Calculated properties

Formula	Case	Theory	Remark	Binding energy relative to 2 separated F interstitials 4.1 Å deep in amorphous HfO2 (positive for binding), with the Fermi level at the a-InGaZn4O7 VBM [eV]	Energy gained by binding 2 separate interstitial F atoms from 4.1 Å into a-HfO2 (positive if bound), EF at the middle of the a-InGaZn4O7 band gap [eV]	Binding energy (positive if bound) relative to 2 separate atoms of interstitial F 4.1 Å into the amorphous HfO2, Fermi level at the CBM of amorphous InGaZn4O7 [eV]
an O vacancy with added 2 F near the interface of amorphous HfO2 on amorphous InGaZn4O7	0.2 Å into the amorphous HfO2 from interface 1	HSE06	one site in one model; the defect moves or rebonds away from this site; a lower structure may be missing; not checked against measurements	-6.65	-1.70	-0.66